Crystal, Symmetry, Case, Theory, Result
orthorhombic CaPdP2O7, Imma, -, r2SCAN, bulk modulus 80 GPa
SrPtIn, Pnma, (100) surface, r2SCAN+rVV10, work function 2.6 eV
monoclinic Cu2Ga2Te3Se, C2, -, perturbation theory (r2SCAN), "electronic permittivity, as AMSET was given it 11.3"
monoclinic Cu4AuAl, C2/m, -, r2SCAN, phonon-limited resistivity at 300 K 5 μΩ cm